Calculated properties

Task: estimate the r2SCAN with HSE06 band edges result for tin at the indium position in In2Cu2Se3S (C2, No. 5) (at the chemical potential limit most favorable to the defect) (remark: further charges may be stable).
Answer: formation energy with Fermi level in mid gap 0.24 eV

Task: estimate the PBE0 result for the arsenic–vacancy complex (As_Ge–V_O) in rutile GeO2.
Answer: binding energy (positive if they attract) (As_Ge(+1) + v_O(+2) → As_Ge–v_O(+3)) -0.79 eV, binding energy (positive if they attract) (As_Ge(+1) + v_O(0) → As_Ge–v_O(+1)) 1.48 eV and binding energy (positive if they attract) (As_Ge(-1) + v_O(0) → As_Ge–v_O(-1)) 1.43 eV

Task: estimate the r2SCAN+rVV10 result for the (010) surface of Ba2Al2S5 (barium aluminum sulfide) (C2/c, No. 15) (S-terminated, with 2 S beneath, from the bulk band edges).
Answer: electron affinity 2.33 eV

Q: What does HSE06 give for the (0001) surface of AgZnScF6 (silver zinc scandium fluoride) (P-31c, No. 163) (terminated by half a layer of Ag, with 3 F beneath, from the bulk band edges)?
A: The ionization energy is 7.61 eV.

Q: What does r2SCAN give for the (0001) surface of Sr4Nb2O9 (strontium niobium oxide) (P63/m, No. 176) (terminated by half a layer of Sr, with 3 O beneath, from the bulk band edges)?
A: The ionization energy is 3.89 eV.

Q: What does r2SCAN give for the (110) surface of Nd2AlGe6 (neodymium aluminum germanide) (C2/m, No. 12) (terminated by 2 Ge, with Ge beneath)?
A: The surface energy is 0.95 J/m2.

Task: estimate the r2SCAN result for the vacancy–vacancy complex (V_O–V_O) in ZnO (zinc oxide).
Answer: transition level above valence band (+2/0) 0.84 eV

Q: What does r2SCAN+rVV10 give for Ba6IrO2 (barium iridium oxide) (C2/m, No. 12)?
A: The formation energy is -1.25 eV/atom.